crystal, symmetry, case, method, remark, result
Ti4FeCo3, "I4/mmm, #139", "I4/mmm-ordered, unlike-pair fraction 50%", PET-OMat-S (machine-learned potential), -, transverse wave speed cT in a polycrystalline solid 3.089 km/s; Debye temperature from elastic constants 436.4 K
LaAgGe2Al, "I-4m2, #119", -, PET-OMat-S (machine-learned potential), -, E_f -0.47 eV/atom
ordered K2Cd0.5Zn0.5Sn, "Cm, #8", -, DFT-r2SCAN, -, E_f -0.27 eV/atom
CoV, Pm-3m, -, SCAN, "doubtful: the average over energy may be far from the value at the Fermi level itself, and can even change the other way", density of states N(E) averaged over approximately EF ± 0.2 eV 0.467 states/eV per atom
Lu2SnO, "P4/nmm, #129", +4.5% [110] uniaxial strain, DFT-r2SCAN, -, ⟨ε⊥⟩ -0.632 %
Ti2MoIr2CoAl2, "P-4m2, #115", -, DFT-PBEsol, -, transverse wave speed cT in a polycrystalline solid 2.967 km/s; Debye temperature from elastic constants 412.3 K
La2Ni4GaSi3, "P-4m2, #115", -, DFT-HSE06, -, density of states N(E) averaged over approximately EF ± 0.2 eV 0.457 states/eV per atom
HfFe4Co, "F-43m, #216", -, DFT-HSE06, -, calculated VBM–CBM gap 0.00 eV
Cu4S, "P-42_1c, #114", -, DFT-PBEsol, -, E_f 0.13 eV/atom
Sc6Bi2P, "P-62m, #189", -, DFT-PBEsol, -, reflectance (589 nm) 37.05 %; refractive index n (λ = 589 nm) 2.632; k (589 nm) 1.880; refractive index n (λ = 193 nm) 1.119; k (193 nm) 2.184
Y3Pd2In7, "R-3m, #166", -, DFT-PBEsol, -, density of states N(E) averaged over approximately EF ± 0.4 eV 0.505 states/eV per atom
ordered Mo0.5W0.5Cr5, "P-1, #2", -, DFT-HSE06, -, E_f 0.92 eV/atom